[GGA-PBE] orthorhombic Ba2BiSbZn (space group Ima2, no. 46): average distance between Sb and its 2 nearest neighbours = 2.817 Å